Relaxed structures from a DFT study of these cases:
- an S vacancy with added 2 H near the interface of amorphous HfO2 on monolayer MoS2
- an S vacancy near the interface of amorphous HfO2 on monolayer MoS2

They can include metastable forms and reference structures, such as a clean host or a free molecule. Learned potentials proposed many of the starting structures, and made any amorphous part.

A periodic cell (H10Hf46Mo16O96S31, charge -2), relaxed in r2SCAN+rVV10:
199
Lattice="12.6898 0 0 0 10.9897 0 0 0 19.6023" pbc="T T T"
S 4.319 1.31 1.393
S 7.578 1.335 1.436
S 1.157 1.324 1.536
S 5.924 4.04 1.463
S 2.677 4.069 1.488
S 9.137 4.087 1.528
S 12.261 4.078 1.538
S 1.146 6.829 1.517
S 4.288 6.793 1.486
S 7.512 6.829 1.494
S 10.692 6.839 1.52
S 2.729 9.532 1.468
S 5.888 9.571 1.52
S 12.277 9.605 1.536
S 10.715 1.346 1.601
S 9.098 9.606 1.558
Mo 2.798 0.351 2.991
Mo 5.958 0.506 2.953
Mo 4.269 3.13 2.958
Mo 7.529 3.134 3.025
Mo 5.908 5.874 3.02
Mo 4.286 8.62 3.039
Mo 9.077 0.445 3.104
Mo 12.299 0.414 3.125
Mo 1.164 3.175 3.097
Mo 10.689 3.2 3.126
Mo 2.739 5.874 3.057
Mo 9.092 5.927 3.071
Mo 12.267 5.915 3.086
Mo 1.175 8.653 3.073
Mo 7.473 8.654 3.053
Mo 10.696 8.665 3.077
H 4.25 1.393 3.885
S 5.869 3.999 4.547
S 1.276 1.301 4.614
S 7.419 1.361 4.64
S 2.807 4.018 4.63
S 9.052 4.099 4.633
S 1.19 6.811 4.633
S 4.346 6.787 4.581
S 7.461 6.819 4.596
S 10.671 6.836 4.634
S 2.794 9.59 4.632
S 9.056 9.552 4.593
S 12.294 9.552 4.63
S 5.854 9.666 4.558
S 10.669 1.351 4.696
S 12.289 4.108 4.661
H 8.993 10.152 6.645
H 11.496 7.443 6.788
H 8.997 3.408 7.124
O 2.53 2.034 7.245
O 12.008 10.719 7.348
O 12.1 2.608 7.419
H 6.356 5.473 7.359
O 12.245 7.524 7.401
O 9.237 10.746 7.373
Hf 10.773 1.212 7.465
O 6.719 6.338 7.605
O 3.694 6.659 7.622
O 1.636 4.778 7.652
O 5.396 3.903 7.798
O 8.958 2.874 7.941
O 4.365 9.799 7.874
O 1.972 9.776 8.038
Hf 3.659 4.769 8.215
Hf 3.153 0.519 8.325
O 5.222 1.112 8.277
Hf 1.11 2.861 8.34
O 11.121 4.985 8.42
Hf 0.036 9.304 8.436
O 7.607 9 8.512
Hf 6.647 2.622 8.642
Hf 0.176 5.856 8.576
Hf 3.329 8.218 8.689
Hf 6.036 10.245 8.863
O 1.375 7.507 9.129
O 7.555 0.702 9.26
O 1.123 1.139 9.335
Hf 7.25 7.073 9.282
O 10.478 0.777 9.414
O 9.171 6.446 9.432
O 10.771 8.876 9.447
Hf 9.165 10.091 9.395
O 3.087 3.229 9.554
O 7.514 4.446 9.587
Hf 9.65 4.414 9.619
O 5.34 8.08 9.631
O 0.783 4.273 10.031
O 3.694 5.636 10.108
O 3.235 0.187 10.34
O 12.222 6.563 10.45
O 0.514 9.706 10.404
O 6.016 2.569 10.53
O 11.208 3.232 10.595
O 5.861 10.602 10.806
Hf 10.26 7.381 10.947
O 3.123 8.302 10.85
O 8.501 8.565 10.869
O 8.632 2.692 11.01
O 6.583 6.268 11.131
Hf 1.23 0.527 11.21
Hf 0.942 7.915 11.219
Hf 10.376 1.597 11.291
Hf 2.84 4.084 11.342
O 8.938 10.96 11.324
Hf 7.172 1.103 11.423
O 10.292 5.363 11.412
Hf 4.675 6.919 11.355
Hf 6.876 4.204 11.555
Hf 12.233 4.725 11.65
Hf 4.098 10.171 11.853
O 1.526 5.616 11.986
O 1.827 2.343 12.096
O 11.693 8.276 12.149
O 12.101 0.796 12.202
O 4.887 4.428 12.207
O 5.338 8.61 12.49
O 2.154 10.303 12.536
Hf 8.315 9.343 12.769
O 6.896 2.485 13.047
O 8.236 4.724 13.049
O 9.335 7.44 13.018
O 4.599 0.591 13.092
O 1.551 7.968 13.094
O 3.811 6.627 13.231
O 7.214 10.941 13.205
O 9.863 1.751 13.292
O 12.379 3.654 13.385
O 10.012 9.883 13.532
O 2.8 4.118 13.637
O 12.255 6.225 13.721
Hf 1.828 6.155 14.038
Hf 11.231 0.42 14.134
Hf 1.39 2.664 14.131
Hf 11.116 8.004 14.081
O 6.086 6.03 14.208
Hf 8.592 3.068 14.289
Hf 4.661 4.579 14.401
Hf 8.126 6.336 14.413
Hf 5.12 7.844 14.36
O 7.273 8.383 14.44
Hf 1.666 9.528 14.417
Hf 5.957 0.933 14.455
O 12.316 9.664 14.558
O 1.802 0.617 14.689
O 3.62 9.149 14.862
O 4.837 2.587 15.076
Hf 11.626 4.843 15.214
O 10.067 6.232 15.17
O 12.523 1.821 15.335
O 0.997 4.624 15.354
O 1.397 7.61 15.438
O 10.253 3.322 15.468
O 7.887 4.582 15.525
O 3.461 5.854 15.525
O 7.592 1.848 15.572
O 5.784 10.337 15.688
O 10.261 0.592 15.821
O 10.024 8.752 15.891
O 2.359 2.693 16.109
O 5.31 7.845 16.393
O 12.05 6.575 16.512
O 7.929 6.985 16.493
O 5.342 4.542 16.561
Hf 7.154 8.935 16.645
Hf 1.371 0.791 16.727
O 1.72 9.754 16.676
Hf 3.952 9.579 16.863
Hf 11.332 2.145 17.037
Hf 4.25 2.609 17.026
O 8.183 10.576 17.138
O 11.903 4.133 17.178
Hf 10.223 7.151 17.159
O 3.443 0.628 17.259
Hf 1.289 4.078 17.324
Hf 7.251 5.114 17.345
Hf 0.883 7.798 17.312
O 12.162 0.182 17.4
Hf 10.363 10.214 17.352
Hf 7.929 1.585 17.53
Hf 3.873 6.084 17.489
O 3.127 7.995 17.814
O 5.842 1.507 17.913
O 1.706 6.002 17.878
O 11.656 8.547 17.939
O 0.637 2.277 17.988
O 3.322 4.082 18.039
O 5.697 9.678 18.125
H 5.573 0.596 18.151
O 9.84 1.377 18.181
O 7.718 3.435 18.151
O 9.223 5.628 18.186
O 8.997 8.558 18.256
O 5.75 6.127 18.489
H 9.561 4.978 18.819
H 5.723 9.478 19.088
H 8.914 8.574 19.223
H 5.869 6.426 19.402

A periodic cell (H10Hf46Mo16O96S31, charge -1, net moment 1 μB), relaxed in r2SCAN+rVV10:
199
Lattice="12.6898 0 0 0 10.9897 0 0 0 19.6023" pbc="T T T"
S 4.411 1.333 1.42
S 1.224 1.337 1.511
S 7.645 1.342 1.451
S 2.821 4.06 1.529
S 6.023 4.076 1.479
S 9.232 4.089 1.516
S 12.377 4.079 1.535
S 1.264 6.824 1.525
S 4.396 6.824 1.54
S 7.598 6.834 1.503
S 10.793 6.833 1.509
S 2.843 9.556 1.491
S 5.989 9.58 1.534
S 9.194 9.608 1.544
S 12.379 9.596 1.519
S 10.793 1.347 1.574
Mo 2.83 0.42 2.994
Mo 6.037 0.515 2.98
Mo 4.457 3.118 3.014
Mo 7.625 3.159 3.031
Mo 9.168 0.447 3.089
Mo 12.376 0.415 3.105
Mo 1.257 3.141 3.101
Mo 10.791 3.195 3.107
Mo 2.844 5.886 3.086
Mo 6.013 5.893 3.057
Mo 9.189 5.927 3.061
Mo 12.375 5.918 3.082
Mo 1.274 8.659 3.072
Mo 4.403 8.662 3.079
Mo 7.582 8.662 3.058
Mo 10.794 8.665 3.06
H 4.258 1.243 3.937
S 1.316 1.306 4.633
S 7.524 1.377 4.637
S 2.912 4.012 4.633
S 6.015 4.018 4.6
S 9.17 4.103 4.624
S 1.282 6.823 4.643
S 4.442 6.813 4.619
S 7.583 6.833 4.611
S 10.767 6.837 4.616
S 2.863 9.629 4.624
S 9.172 9.559 4.586
S 12.383 9.553 4.618
S 5.988 9.675 4.586
S 10.753 1.347 4.667
S 12.384 4.105 4.652
H 8.986 10.147 6.647
H 11.419 7.443 6.824
H 8.995 3.412 7.12
O 2.5 2.035 7.224
O 11.958 10.703 7.312
O 12.077 2.603 7.378
H 6.321 5.46 7.37
O 12.208 7.524 7.382
O 9.19 10.772 7.357
Hf 10.745 1.212 7.482
O 1.605 4.776 7.62
O 6.693 6.334 7.571
O 3.655 6.657 7.597
O 5.358 3.903 7.775
O 4.331 9.8 7.845
O 8.944 2.86 7.923
O 1.936 9.778 8.005
Hf 3.622 4.767 8.205
Hf 3.119 0.519 8.307
O 5.191 1.11 8.251
Hf 1.076 2.861 8.326
O 11.082 4.986 8.389
Hf 0 9.303 8.419
O 7.578 9 8.486
Hf 6.611 2.618 8.626
Hf 0.143 5.849 8.562
Hf 3.292 8.219 8.663
Hf 6.003 10.241 8.842
O 1.338 7.51 9.102
O 7.522 0.702 9.244
O 1.079 1.133 9.309
Hf 7.217 7.071 9.256
O 10.463 0.764 9.413
O 9.137 6.445 9.412
O 10.733 8.872 9.422
Hf 9.129 10.088 9.386
O 3.045 3.226 9.538
O 7.484 4.438 9.558
Hf 9.619 4.415 9.602
O 5.308 8.084 9.602
O 0.73 4.277 9.991
O 3.664 5.632 10.093
O 3.195 0.191 10.319
O 12.19 6.563 10.433
O 0.476 9.707 10.382
O 5.978 2.567 10.507
O 11.172 3.227 10.573
O 3.088 8.305 10.821
O 8.466 8.565 10.849
O 5.821 10.601 10.783
Hf 10.226 7.378 10.929
O 8.596 2.691 10.998
O 6.544 6.262 11.1
Hf 1.19 0.529 11.189
Hf 0.907 7.919 11.196
Hf 10.341 1.597 11.287
Hf 2.829 4.077 11.337
Hf 4.642 6.93 11.328
O 8.903 10.96 11.309
Hf 7.135 1.1 11.405
O 10.261 5.36 11.391
Hf 6.844 4.2 11.531
Hf 12.203 4.719 11.629
Hf 4.06 10.175 11.833
O 1.497 5.595 11.963
O 1.788 2.345 12.073
O 11.658 8.277 12.13
O 12.067 0.793 12.194
O 4.855 4.407 12.192
O 5.299 8.611 12.472
O 2.113 10.299 12.512
Hf 8.281 9.34 12.751
O 6.859 2.484 13.025
O 8.201 4.726 13.025
O 9.298 7.437 12.998
O 4.557 0.597 13.069
O 1.519 7.96 13.069
O 3.777 6.618 13.199
O 7.172 10.935 13.182
O 9.83 1.744 13.282
O 12.337 3.645 13.367
O 9.976 9.879 13.519
O 2.77 4.107 13.623
O 12.22 6.217 13.693
Hf 1.794 6.146 14.011
Hf 11.196 0.412 14.124
Hf 1.351 2.656 14.109
Hf 11.082 7.997 14.06
O 6.05 6.024 14.188
Hf 8.558 3.069 14.259
Hf 5.079 7.835 14.338
Hf 5.918 0.929 14.431
Hf 4.632 4.567 14.378
Hf 8.088 6.333 14.392
O 7.234 8.381 14.422
Hf 1.63 9.522 14.392
O 12.28 9.654 14.549
O 1.763 0.61 14.671
O 3.584 9.147 14.841
O 4.805 2.581 15.064
O 10.029 6.226 15.147
Hf 11.59 4.836 15.186
O 12.488 1.815 15.323
O 0.961 4.618 15.329
O 1.372 7.603 15.413
O 7.559 1.841 15.533
O 10.214 3.317 15.454
O 7.849 4.576 15.505
O 3.431 5.852 15.497
O 5.748 10.34 15.675
O 10.219 0.59 15.813
O 9.976 8.752 15.878
O 2.323 2.684 16.089
O 5.274 7.845 16.375
O 5.305 4.539 16.548
O 12.014 6.579 16.474
O 7.888 6.979 16.476
Hf 7.119 8.934 16.613
Hf 1.333 0.784 16.707
O 1.686 9.747 16.658
Hf 3.912 9.572 16.843
Hf 11.296 2.143 17.02
Hf 4.213 2.598 17.008
Hf 10.185 7.145 17.13
O 8.143 10.571 17.143
O 11.867 4.134 17.16
O 3.405 0.624 17.252
Hf 1.252 4.072 17.296
Hf 7.213 5.106 17.322
Hf 0.846 7.793 17.279
Hf 10.326 10.207 17.339
O 12.125 0.177 17.39
Hf 7.906 1.588 17.48
Hf 3.834 6.075 17.456
O 3.095 7.988 17.807
O 5.822 1.499 17.89
O 1.666 5.997 17.857
O 11.62 8.536 17.925
O 0.602 2.275 17.976
O 3.282 4.075 18.023
H 5.563 0.576 18.098
O 7.68 3.43 18.141
O 5.656 9.68 18.11
O 9.805 1.381 18.175
O 9.187 5.626 18.172
O 8.963 8.546 18.243
O 5.704 6.109 18.481
H 9.546 4.945 18.755
H 5.692 9.472 19.066
H 8.878 8.517 19.207
H 5.819 6.481 19.366

A periodic cell (H10Hf46Mo16O96S31), relaxed in r2SCAN+rVV10:
199
Lattice="12.6898 0 0 0 10.9897 0 0 0 19.6023" pbc="T T T"
S 4.452 1.327 1.442
S 1.285 1.319 1.514
S 7.674 1.335 1.458
S 6.004 4.046 1.523
S 2.873 4.087 1.533
S 9.237 4.067 1.521
S 12.399 4.088 1.522
S 1.318 6.838 1.545
S 7.627 6.807 1.515
S 10.825 6.823 1.511
S 6.047 9.529 1.532
S 2.899 9.615 1.543
S 9.243 9.586 1.542
S 12.436 9.589 1.53
S 10.839 1.333 1.563
S 4.435 6.836 1.576
Mo 6.08 0.423 2.971
Mo 7.631 3.132 3.045
Mo 9.214 0.427 3.078
Mo 12.422 0.414 3.111
Mo 2.88 0.54 3.058
Mo 4.359 3.082 3.058
Mo 1.289 3.162 3.087
Mo 10.818 3.179 3.097
Mo 2.882 5.891 3.119
Mo 6.043 5.889 3.08
Mo 9.218 5.907 3.064
Mo 12.411 5.919 3.083
Mo 7.635 8.639 3.071
Mo 1.322 8.672 3.09
Mo 4.478 8.677 3.11
Mo 10.841 8.655 3.064
H 4.726 1.214 3.984
S 7.572 1.328 4.613
S 5.993 3.997 4.588
S 9.194 4.078 4.624
S 12.402 4.103 4.643
S 7.633 6.812 4.629
S 10.8 6.823 4.614
S 9.229 9.55 4.591
S 6.058 9.638 4.625
S 12.425 9.554 4.632
S 2.911 9.677 4.627
S 10.791 1.336 4.653
S 1.328 1.363 4.664
S 2.882 4.009 4.681
S 1.311 6.831 4.661
S 4.485 6.823 4.654
H 8.986 10.147 6.663
H 11.318 7.466 6.905
H 8.995 3.428 7.129
O 2.487 2.065 7.223
O 11.919 10.707 7.284
O 12.056 2.613 7.352
H 6.287 5.465 7.397
O 12.16 7.545 7.373
O 9.158 10.801 7.353
Hf 10.722 1.225 7.51
O 1.587 4.793 7.607
O 6.683 6.339 7.554
O 3.635 6.663 7.609
O 5.33 3.916 7.776
O 4.308 9.823 7.826
O 8.932 2.856 7.915
O 1.908 9.804 7.98
O 5.171 1.124 8.243
Hf 3.595 4.771 8.235
Hf 3.098 0.544 8.307
Hf 1.043 2.882 8.327
O 11.038 5.011 8.357
Hf 12.662 9.322 8.408
O 7.561 9.008 8.476
Hf 6.589 2.627 8.63
Hf 0.112 5.859 8.557
Hf 3.26 8.247 8.64
Hf 5.981 10.248 8.835
O 1.306 7.535 9.077
O 7.5 0.71 9.243
Hf 7.199 7.077 9.249
O 1.044 1.145 9.294
O 10.455 0.76 9.425
O 9.115 6.461 9.411
O 10.709 8.881 9.414
Hf 9.104 10.094 9.391
O 7.47 4.443 9.55
O 3.001 3.237 9.558
Hf 9.604 4.43 9.595
O 5.292 8.111 9.581
O 0.645 4.294 9.934
O 3.671 5.62 10.122
O 3.168 0.216 10.317
O 12.179 6.578 10.434
O 0.447 9.729 10.369
O 5.955 2.575 10.505
O 11.137 3.23 10.567
O 3.063 8.331 10.786
O 8.443 8.573 10.847
O 5.791 10.611 10.773
Hf 10.209 7.387 10.927
O 8.567 2.695 11.003
O 6.509 6.264 11.089
Hf 1.164 0.55 11.18
Hf 0.882 7.949 11.179
Hf 10.316 1.606 11.297
Hf 4.623 6.984 11.301
O 8.88 10.967 11.309
Hf 7.109 1.104 11.405
Hf 2.881 4.067 11.384
O 10.249 5.371 11.379
Hf 6.838 4.203 11.531
Hf 12.192 4.718 11.618
Hf 4.035 10.207 11.837
O 1.492 5.543 11.958
O 1.772 2.355 12.074
O 11.64 8.295 12.126
O 12.047 0.803 12.199
O 4.858 4.341 12.227
O 5.259 8.633 12.479
O 2.08 10.303 12.497
Hf 8.264 9.345 12.75
O 6.851 2.482 13.027
O 8.191 4.731 13.022
O 9.281 7.442 12.993
O 1.511 7.952 13.046
O 4.534 0.633 13.06
O 3.764 6.603 13.159
O 7.141 10.928 13.175
O 9.812 1.744 13.289
O 12.313 3.642 13.364
O 9.958 9.883 13.522
O 2.766 4.096 13.648
O 12.205 6.217 13.674
Hf 1.783 6.141 13.992
Hf 11.179 0.412 14.126
Hf 1.33 2.655 14.108
Hf 11.067 7.996 14.053
O 6.035 6.019 14.182
Hf 8.543 3.073 14.255
Hf 5.043 7.815 14.33
Hf 5.903 0.934 14.428
Hf 4.63 4.553 14.387
Hf 8.069 6.336 14.387
O 7.207 8.382 14.414
Hf 1.611 9.52 14.378
O 12.263 9.651 14.553
O 1.742 0.608 14.667
O 3.566 9.152 14.83
O 4.794 2.575 15.084
O 10.009 6.223 15.138
Hf 11.574 4.836 15.17
O 12.47 1.816 15.33
O 0.946 4.622 15.322
O 1.363 7.602 15.393
O 7.544 1.84 15.526
O 10.195 3.319 15.458
O 7.825 4.575 15.502
O 3.435 5.884 15.475
O 5.727 10.354 15.68
O 10.2 0.594 15.818
O 9.948 8.754 15.876
O 2.303 2.681 16.093
O 11.996 6.592 16.445
O 5.256 7.852 16.369
O 7.867 6.981 16.472
O 5.282 4.544 16.555
Hf 7.101 8.939 16.59
O 1.667 9.746 16.648
Hf 1.308 0.784 16.705
Hf 3.891 9.577 16.831
Hf 11.275 2.149 17.021
Hf 4.189 2.59 17.017
Hf 10.167 7.143 17.115
O 11.847 4.144 17.155
O 8.124 10.571 17.155
O 3.38 0.624 17.265
Hf 1.23 4.074 17.286
Hf 7.192 5.106 17.316
Hf 0.827 7.797 17.256
Hf 10.306 10.206 17.336
O 12.104 0.179 17.398
Hf 3.815 6.081 17.441
Hf 7.89 1.591 17.467
O 1.647 6.002 17.847
O 3.082 7.994 17.81
O 5.809 1.497 17.902
O 11.604 8.531 17.924
O 0.582 2.28 17.983
O 3.259 4.078 18.026
H 5.56 0.565 18.086
O 7.659 3.432 18.147
O 5.634 9.691 18.104
O 9.785 1.392 18.184
O 9.17 5.631 18.173
O 8.95 8.541 18.243
O 5.678 6.104 18.489
H 9.55 4.915 18.698
H 5.657 9.439 19.043
H 8.865 8.473 19.202
H 5.806 6.533 19.343

A periodic cell (H10Hf46Mo16O96S31), relaxed in r2SCAN+rVV10:
199
Lattice="12.6898 0 0 0 10.9897 0 0 0 19.6023" pbc="T T T"
S 4.501 1.318 1.442
S 1.317 1.316 1.494
S 7.701 1.31 1.463
S 10.874 1.318 1.55
S 6.085 4.074 1.493
S 9.317 4.07 1.499
S 12.486 4.053 1.522
S 1.37 6.791 1.528
S 7.673 6.825 1.512
S 10.885 6.807 1.497
S 2.939 9.526 1.492
S 9.277 9.586 1.542
S 12.472 9.561 1.505
S 2.963 4.029 1.559
S 4.495 6.819 1.569
S 6.079 9.594 1.56
Mo 2.909 0.389 2.99
Mo 6.107 0.55 3.027
Mo 7.704 3.154 3.025
Mo 9.277 5.908 3.049
Mo 10.885 8.64 3.05
Mo 9.254 0.425 3.083
Mo 12.462 0.388 3.084
Mo 1.362 3.109 3.094
Mo 4.625 3.067 3.055
Mo 10.886 3.164 3.084
Mo 2.945 5.87 3.103
Mo 6.106 5.884 3.085
Mo 12.47 5.89 3.072
Mo 1.363 8.632 3.07
Mo 4.493 8.658 3.101
Mo 7.676 8.652 3.069
H 4.214 1.168 4.015
S 1.387 1.276 4.623
S 10.846 1.324 4.64
S 7.635 1.386 4.644
S 3.023 3.977 4.628
S 6.143 4.003 4.635
S 9.275 4.083 4.606
S 12.478 4.072 4.636
S 1.364 6.799 4.648
S 4.533 6.808 4.649
S 7.691 6.82 4.621
S 10.858 6.808 4.6
S 9.277 9.541 4.589
S 12.469 9.533 4.61
S 2.936 9.608 4.632
S 6.083 9.675 4.602
H 9.019 10.147 6.652
H 11.346 7.464 6.894
H 9.024 3.429 7.114
O 2.505 2.058 7.2
O 12.084 2.613 7.335
O 11.943 10.704 7.271
O 9.18 10.808 7.338
H 6.318 5.469 7.383
O 12.188 7.544 7.362
Hf 10.751 1.225 7.494
O 6.705 6.347 7.54
O 1.613 4.793 7.586
O 3.658 6.671 7.583
O 5.357 3.922 7.753
O 4.333 9.824 7.813
O 8.961 2.862 7.904
O 1.934 9.804 7.97
O 5.196 1.128 8.225
Hf 3.622 4.78 8.207
Hf 3.122 0.544 8.29
Hf 1.073 2.882 8.307
O 11.071 5.01 8.349
Hf -0.001 9.322 8.397
Hf 0.142 5.86 8.543
O 7.585 9.014 8.461
Hf 6.613 2.632 8.611
Hf 3.288 8.247 8.63
Hf 6.005 10.255 8.821
O 1.335 7.535 9.066
O 7.525 0.717 9.227
Hf 7.223 7.085 9.234
O 1.07 1.148 9.28
O 10.482 0.764 9.41
O 9.139 6.464 9.395
O 10.732 8.885 9.399
Hf 9.129 10.1 9.376
O 3.034 3.24 9.529
O 7.492 4.448 9.532
Hf 9.627 4.433 9.581
O 5.315 8.112 9.57
O 0.692 4.297 9.932
O 3.684 5.633 10.092
O 3.192 0.216 10.3
O 12.2 6.58 10.416
O 0.473 9.729 10.357
O 5.978 2.582 10.486
O 11.168 3.235 10.551
O 3.088 8.33 10.78
O 8.467 8.579 10.83
O 5.817 10.617 10.759
Hf 10.232 7.391 10.911
O 8.595 2.703 10.986
O 6.536 6.272 11.073
Hf 1.188 0.551 11.166
Hf 0.908 7.946 11.167
Hf 10.342 1.612 11.28
Hf 2.881 4.078 11.349
Hf 4.645 6.975 11.293
O 8.905 10.974 11.294
Hf 7.134 1.112 11.388
O 10.271 5.374 11.366
Hf 6.856 4.211 11.511
Hf 12.214 4.726 11.604
Hf 4.059 10.206 11.818
O 1.512 5.569 11.94
O 1.792 2.361 12.054
O 11.662 8.296 12.111
O 12.071 0.807 12.185
O 4.872 4.372 12.196
O 5.288 8.634 12.46
O 2.108 10.311 12.485
Hf 8.287 9.352 12.734
O 4.557 0.63 13.045
O 6.869 2.493 13.007
O 8.209 4.741 13.004
O 9.303 7.449 12.977
O 1.53 7.963 13.036
O 3.785 6.617 13.156
O 7.167 10.94 13.16
O 9.835 1.752 13.272
O 12.337 3.651 13.347
O 9.981 9.89 13.506
O 2.783 4.107 13.621
O 12.227 6.224 13.661
Hf 1.804 6.15 13.98
Hf 11.089 8.004 14.038
Hf 11.201 0.419 14.113
Hf 1.353 2.663 14.09
Hf 8.566 3.083 14.233
O 6.056 6.029 14.169
Hf 5.071 7.831 14.316
Hf 5.923 0.941 14.41
Hf 4.647 4.565 14.364
Hf 8.091 6.345 14.371
O 7.232 8.391 14.401
Hf 1.635 9.529 14.366
O 12.285 9.658 14.54
O 1.766 0.617 14.653
O 3.59 9.161 14.819
O 4.814 2.587 15.06
O 10.031 6.233 15.123
Hf 11.595 4.844 15.157
O 12.492 1.823 15.311
O 0.967 4.628 15.306
O 10.217 3.327 15.441
O 1.388 7.61 15.382
O 7.567 1.85 15.502
O 7.85 4.583 15.485
O 3.45 5.879 15.465
O 5.752 10.362 15.667
O 10.219 0.603 15.803
O 9.967 8.764 15.863
O 2.326 2.689 16.075
O 12.017 6.602 16.429
O 5.281 7.863 16.356
O 5.306 4.549 16.54
O 7.889 6.989 16.458
Hf 7.124 8.948 16.581
O 1.692 9.754 16.638
Hf 1.333 0.792 16.69
Hf 3.915 9.582 16.822
Hf 11.299 2.157 17.004
Hf 4.213 2.601 16.997
O 11.869 4.152 17.141
Hf 10.188 7.152 17.101
O 8.145 10.582 17.147
Hf 0.849 7.804 17.244
O 3.405 0.633 17.251
Hf 1.253 4.081 17.271
Hf 7.215 5.113 17.299
Hf 10.329 10.214 17.322
O 12.127 0.186 17.38
Hf 7.918 1.603 17.441
Hf 3.836 6.085 17.427
O 1.666 6.009 17.833
O 3.105 7.998 17.797
O 5.835 1.506 17.878
O 11.624 8.54 17.909
O 0.604 2.287 17.964
O 3.281 4.085 18.011
H 5.586 0.574 18.061
O 7.678 3.439 18.136
O 5.658 9.693 18.099
O 9.808 1.405 18.168
O 9.191 5.639 18.159
O 8.971 8.55 18.231
O 5.703 6.111 18.472
H 9.572 4.926 18.687
H 5.694 9.477 19.048
H 8.883 8.48 19.19
H 5.836 6.587 19.3
